We ran r2SCAN+rVV10 shifted to the HSE06 gap on Ga(NO2)(NO3)4 in I-4 and found that its n(E ⊥ c) at 589 nm is 1.70 and its index of refraction for c-polarized light (589 nm) is 1.66. We ran r2SCAN+rVV10 shifted to the HSE06 gap on Ga2SbTe4 in P4/nnc and found that its n(E ⊥ c) at 589 nm is 4.45 and its index of refraction for c-polarized light (589 nm) is 3.99. When CoInGaO4 in Imma, no. 74 is calculated with r2SCAN+U shifted to the HSE06 gap, the refractive index n_a at 589 nm is 2.02, the RI at 589 nm (along b) is 2.05 and the index of refraction for c-polarized light (589 nm) is 2.02. We ran r2SCAN+rVV10 shifted to the HSE06 gap on AgPdCl6 in C2/c and found that its refractive index at 589 nm at 25° to the c axis is 2.49, its refractive index at 589 nm in a direction 28° from the a axis is 2.70 and its RI at 589 nm (along b) is 3.06. We ran r2SCAN+rVV10 shifted to the HSE06 gap on Se2S in P1, no. 1 and found that its RI (λ = 589 nm, ⊥ ab plane) is 2.45, its refractive index n at 43° from [010] (λ = 589 nm) is 2.81 and its refractive index at 589 nm in a direction 38° from the a axis is 3.02. When Ba7Ir(BO3)6 in R-3, no. 148 is calculated with r2SCAN shifted to the HSE06 gap, the n(E ⊥ c) at 589 nm is 1.86 and the index of refraction for c-polarized light (589 nm) is 1.89. When PbBiVO5 in C2/m, no. 12 is calculated with r2SCAN shifted to the HSE06 gap, the refractive index at 589 nm in a direction 45° from the a axis is 2.31, the RI at 589 nm (along b) is 2.31 and the refractive index at 589 nm at 23° to the c axis is 2.40. When AgInNpS4 in Imma, no. 74 is calculated with r2SCAN shifted to the HSE06 gap, the refractive index n_a at 589 nm is 2.70, the RI at 589 nm (along b) is 2.88 and the index of refraction for c-polarized light (589 nm) is 2.76. We ran r2SCAN shifted to the HSE06 gap on CaBi2(O2)(PO4)2 in Fdd2, no. 43 and found that its refractive index n_a at 589 nm is 2.01, its RI at 589 nm (along b) is 1.97 and its index of refraction for c-polarized light (589 nm) is 1.92. When monoclinic silver(I) carbonate is calculated with r2SCAN shifted to the HSE06 gap, the refractive index at 589 nm in a direction 26° from the a axis is 1.95, the RI at 589 nm (along b) is 2.11 and the refractive index at 589 nm at 30° to the c axis is 2.15. We ran r2SCAN shifted to the HSE06 gap on TiV2Se4 in Fdd2, no. 43 and found that its refractive index n_a at 589 nm is 3.79, its RI at 589 nm (along b) is 3.34 and its index of refraction for c-polarized light (589 nm) is 3.22. When ZnCm2TiO6 in P21/c, no. 14 is calculated with r2SCAN shifted to the HSE06 gap, the refractive index at 589 nm at 16° to the c axis is 2.24, the refractive index at 589 nm in a direction 19° from the a axis is 2.27 and the RI at 589 nm (along b) is 2.27. When Rb2NpI2Br4 in C2/m is calculated with r2SCAN+rVV10 shifted to the HSE06 gap, the RI at 589 nm (along b) is 1.89, the refractive index at 589 nm at 6° to the c axis is 1.90 and the index of refraction at 589 nm approximately perpendicular to the bc-plane is 1.98. When Mg(ClO2)2·6H2O in P42/nmc, no. 137 is calculated with r2SCAN+rVV10 shifted to the HSE06 gap, the n(E ⊥ c) at 589 nm is 1.52 and the index of refraction for c-polarized light (589 nm) is 1.48. We ran r2SCAN shifted to the HSE06 gap on CaBi2RuO6 in C2, no. 5 and found that its RI at 589 nm (along b) is 2.47, its refractive index at 589 nm in a direction 8° from the a axis is 2.52 and its refractive index at 589 nm nearly normal to the ab plane is 2.80. When TlAgPuS3 in Cmcm is calculated with r2SCAN shifted to the HSE06 gap, the refractive index n_a at 589 nm is 2.44, the RI at 589 nm (along b) is 2.80 and the index of refraction for c-polarized light (589 nm) is 2.31. When Al16Si2B6O37 in C2/m, no. 12 is calculated with r2SCAN shifted to the HSE06 gap, the refractive index at 589 nm in a direction 8° from the a axis is 1.60, the refractive index at 589 nm nearly normal to the ab plane is 1.61 and the RI at 589 nm (along b) is 1.62. We ran r2SCAN+rVV10 shifted to the HSE06 gap on indium oxyfluoride in Pmmn, no. 59 and found that its refractive index n_a at 589 nm is 1.84, its RI at 589 nm (along b) is 1.87 and its index of refraction for c-polarized light (589 nm) is 1.78. When Cs2H4TeO6 in C2/c, no. 15 is calculated with r2SCAN+rVV10 shifted to the HSE06 gap, the refractive index at 589 nm in a direction 29° from the a axis is 1.64, the RI at 589 nm (along b) is 1.64 and the refractive index at 589 nm at 20° to the c axis is 1.65. When KFeB4O6F3 in P21/c, no. 14 is calculated with r2SCAN+U shifted to the HSE06 gap, the refractive index at 589 nm in a direction 3° from the a axis is 1.56, the RI at 589 nm (along b) is 1.59 and the refractive index at 589 nm nearly normal to the ab plane is 1.59. When Cs3Tl(SeO4)2 in P-3m1, no. 164 is calculated with r2SCAN shifted to the HSE06 gap, the n(E ⊥ c) at 589 nm is 1.73 and the index of refraction for c-polarized light (589 nm) is 1.75. When double perovskite Ca2FeWO6 in P21/c is calculated with r2SCAN+U shifted to the HSE06 gap, the refractive index at 589 nm at 47° to the c axis is 2.27, the refractive index at 589 nm in a direction 11° from the a axis is 2.40 and the RI at 589 nm (along b) is 2.46. When Sr3La3Zn2RuO12 in Cm, no. 8 is calculated with r2SCAN shifted to the HSE06 gap, the refractive index at 589 nm in a direction 12° from the a axis is 2.23, the refractive index n at 3° from [010] (λ = 589 nm) is 2.26 and the refractive index at 589 nm at 25° to the c axis is 2.30. We ran r2SCAN shifted to the HSE06 gap on NaPbF5 in C2/c, no. 15 and found that its refractive index at 589 nm at 3° to the c axis is 1.44, its index of refraction at 589 nm approximately perpendicular to the bc-plane is 1.50 and its RI at 589 nm (along b) is 1.51. We ran r2SCAN+rVV10 shifted to the HSE06 gap on SbAsP2 in Cm, no. 8 and found that its refractive index at 589 nm in a direction 4° from the a axis is 4.28, its refractive index at 589 nm nearly normal to the ab plane is 4.91 and its RI at 589 nm (along b) is 5.15. We ran r2SCAN shifted to the HSE06 gap on Np2N2Se in P-3m1, no. 164 and found that its n(E ⊥ c) at 589 nm is 5.45 and its index of refraction for c-polarized light (589 nm) is 3.56. We ran r2SCAN+rVV10 shifted to the HSE06 gap on C10H5ClO3 in P-1, no. 2 and found that its refractive index n at 26° from [010] (λ = 589 nm) is 1.52, its refractive index at 589 nm in a direction 41° from the a axis is 2.01 and its refractive index at 589 nm at 30° to the c axis is 2.09. We ran r2SCAN+rVV10 shifted to the HSE06 gap on Sr6N2Te3 in I4/mmm, no. 139 and found that its n(E ⊥ c) at 589 nm is 2.58 and its index of refraction for c-polarized light (589 nm) is 2.66. We ran r2SCAN shifted to the HSE06 gap on ferroelectric KDP (monopotassium phosphate) and found that its refractive index n_a at 589 nm is 1.54, its RI at 589 nm (along b) is 1.52 and its index of refraction for c-polarized light (589 nm) is 1.49. In experiments on KH2PO4 (KDP, I-42d), the refractive index is 1.4698 (single crystal, at 546 nm, along c). In experiments on KH2PO4 (phase not stated), the refractive index is 1.5095 (in the basal plane, tetragonal paraelectric phase). When CH3KO4S in P21/c, no. 14 is calculated with r2SCAN+rVV10 shifted to the HSE06 gap, the refractive index at 589 nm at 25° to the c axis is 1.54, the RI at 589 nm (along b) is 1.54 and the refractive index at 589 nm in a direction 28° from the a axis is 1.57. We ran r2SCAN+rVV10 shifted to the HSE06 gap on C7H9LiO9S in P-1, no. 2 and found that its refractive index n_a at 589 nm is 1.54, its refractive index n at 48° from [010] (λ = 589 nm) is 1.81 and its refractive index at 589 nm at 35° to the c axis is 1.93. When NaInBr4 in P212121, no. 19 is calculated with r2SCAN+rVV10 shifted to the HSE06 gap, the refractive index n_a at 589 nm is 1.91, the RI at 589 nm (along b) is 1.90 and the index of refraction for c-polarized light (589 nm) is 1.88.